{"compound": "GaGe2Te", "space_group": "R3m", "system": "temperature: 300, doping: 20", "method": "a relaxation time of 10 fs in r2SCAN with spin-orbit coupling", "n-type PF_max (300 K, τ = 10 fs) [μW/(cm K²)]": 4.0, "p-type power factor maximised over carrier concentration at room temperature for a 10 fs scattering time [μW/(cm K²)]": 3.1}
{"compound": "AgCuNa4Sb2", "space_group": "C2/m", "system": "temperature: 300, doping: 18", "method": "a relaxation time of 10 fs in r2SCAN with spin-orbit coupling", "n-type PF_max (300 K, τ = 10 fs) [μW/(cm K²)]": 3.4, "p-type power factor maximised over carrier concentration at room temperature for a 10 fs scattering time [μW/(cm K²)]": 10.3}
{"compound": "cubic Cu3N", "system": "temperature: 300, doping: 20", "method": "a relaxation time of 10 fs in r2SCAN", "n-type PF_max (300 K, τ = 10 fs) [μW/(cm K²)]": 12.3, "p-type power factor maximised over carrier concentration at room temperature for a 10 fs scattering time [μW/(cm K²)]": 15.1}
{"compound": "ZnGaBS4", "space_group": "I-4", "system": "temperature: 300, doping: 19", "method": "a relaxation time of 10 fs in r2SCAN", "n-type PF_max (300 K, τ = 10 fs) [μW/(cm K²)]": 3.1, "p-type power factor maximised over carrier concentration at room temperature for a 10 fs scattering time [μW/(cm K²)]": 25.1}